Formula; Method; Remark; Result
a-In₂₀Ge₁₀As₆Se₆₄; r²SCAN+rVV10; a learned potential made the glass; "harmonic heat capacity at 500 K 0.288 J g⁻¹ K⁻¹; harmonic heat capacity at 600 K 0.289 J g⁻¹ K⁻¹"
amorphous 87ZrO₂-13Nb₂O₅ (mol%); r²SCAN+rVV10; a learned potential made the glass; "harmonic heat capacity at 500 K 0.552 J g⁻¹ K⁻¹; harmonic heat capacity at 600 K 0.571 J g⁻¹ K⁻¹"
amorphous Ti68Nb18Al14 oxide; r²SCAN+rVV10; a learned potential made the glass; "harmonic heat capacity at 100 K 0.225 J g⁻¹ K⁻¹; harmonic heat capacity at 150 K 0.367 J g⁻¹ K⁻¹; harmonic heat capacity at 200 K 0.481 J g⁻¹ K⁻¹; harmonic heat capacity at 250 K 0.569 J g⁻¹ K⁻¹; harmonic heat capacity at 300 K 0.634 J g⁻¹ K⁻¹; harmonic heat capacity at 400 K 0.720 J g⁻¹ K⁻¹"
amorphous 62.7ZrO₂-29.2HfO₂-8.1La₂O₃ (mol%); r²SCAN+rVV10; a learned potential made the glass; "harmonic heat capacity at 500 K 0.430 J g⁻¹ K⁻¹; harmonic heat capacity at 600 K 0.443 J g⁻¹ K⁻¹"